splitting of surface-bound Mo(NH)Cl₂ into surface-bound MoNCl₂ and one hydrogen adatom on the (001) face of beta-Mo₂N terminated by molybdenum and nitrogen / RPBE//rev-vdW-DF2 (remark: this method puts whole depositions too far uphill) / reaction energy E_rxn, non-interacting separate adsorbates -0.16 eV
bare Mo(110), reaction [C4H9O3P]H* + MoCl5 → [C4H9O3P]MoCl4* + HCl at a full inhibitor layer of butylphosphonic acid (bound by BuPO3H2 → PC4H10O3* + ½ H2; 5.9 per nm²), less one molecule per cell,, 1.54 nm² cell / r2SCAN+rVV10 (remark: not checked against measurements; the reference layer relaxed to a lower form) / ΔE_rxn (separated reactants → separated products) -0.25 eV
reaction Ti(cyclo[CCHCHCHCH])(Cp)* → Ti(Cp)* + cyclo[CCHCHCHCH]* on Si-terminated C49-TiSi2(021) (axes a < c < b) / r2SCAN+rVV10//rev-vdW-DF2 (remark: this method puts whole depositions too far uphill) / reaction energy E_rxn, non-interacting separate adsorbates 0.23 eV
CH₂CHCHCH₂ + O → CH₂CHCHCH + OH reaction with all species adsorbed on Ru(0001) / r2SCAN+rVV10//rev-vdW-DF2 (remark: not checked against measurements) / reaction energy E_rxn, non-interacting separate adsorbates 0.47 eV
the reaction AlFI2* → AlI2* + F* on Al/Co-terminated CoAl(110) / r2SCAN+rVV10//rev-vdW-DF2 (remark: this method puts whole depositions too far uphill; an adsorbate has partly split; a bond is so stretched that an adsorbate may be little more than its pieces; the slab's lower magnetic state isn't used) / reaction energy E_rxn, non-interacting separate adsorbates 1.07 eV
model SiOCH: methylated a-SiO₂, 2.8 Si-CH₃ nm⁻², 1.4 OH nm⁻², reaction Ru(tmm)(CO)3 → Ru(tmm)(CO)2* + CO (Ru(tmm)(CO)3 = tricarbonyl(trimethylenemethane)ruthenium) at a full inhibitor layer of 1,3-dimethylimidazol-2-ylidene (bound by IMe + H* → C5H9N2*; 0.7 per nm²), cell footprint 1.45 nm² / r2SCAN+rVV10 (remark: not checked against measurements; one patch of a glass that a learned potential made; the slab may have a lower form) / final-state energy with products adsorbed, relative to reactants at infinite separation 0.77 eV / ΔE_rxn (separated reactants → separated products) 0.97 eV
reaction acac* → CH3C(O)CHC(CH2)O* + H* on Si-terminated MnP-type RhSi(011) (axes b < a < c), acac: acetylacetonate / r2SCAN+rVV10//rev-vdW-DF2 (remark: not checked against measurements) / reaction energy E_rxn, non-interacting separate adsorbates -0.25 eV
the reaction Ni(cyclo[C(CHCH3)CHCHCHCH])* → Ni* + cyclo[C(CHCH3)CHCHCHCH]* on Al/Ni-terminated NiAl(110) / rev-vdW-DF2 (remark: this method puts whole depositions too far uphill) / reaction energy E_rxn, non-interacting separate adsorbates 1.04 eV
porous organosilicate glass (SiCOH) with two methyl groups to three Si (modelled as Si27C18O45H54), reaction Si-CH3 + H2O → Si-OH + CH4 of one molecule with one Si-CH3 bond, at one 1.84 Å bond picked as typical, with the attacked Si bonded to 3 O and 1 C, and the leaving C to 3 H and 1 Si at angles of 110°, 111° and 111° to the bond / r2SCAN on r2SCAN+rVV10 geometries (remark: the same calculation in r2SCAN+rVV10 missed its lab check on reaction energies; the glass is a bond-switching model) / E_products − E_reactants (free molecule and empty glass as reactants, byproduct removed to the gas phase) -1.17 eV
the reaction N(CH3)2* → CH3NCH2* + H* on Si-terminated TaSi2(10-12) / rev-vdW-DF2 (remark: not checked against measurements) / reaction energy E_rxn, non-interacting separate adsorbates 0.21 eV
F-transfer step from adsorbed CHC(CF₂)O to the Cu(111) surface, CHC(CF₂)O* → CHC(CF)O* + F* / optB88-vdW//rev-vdW-DF2 (remark: not checked against measurements) / reaction energy E_rxn, non-interacting separate adsorbates -0.01 eV
H-transfer step from adsorbed CH₃NH₂ to the W(110) surface, CH₃NH₂* → CH₂NH₂* + H* / RPBE//rev-vdW-DF2 (remark: not checked against measurements) / reaction energy E_rxn, non-interacting separate adsorbates -0.35 eV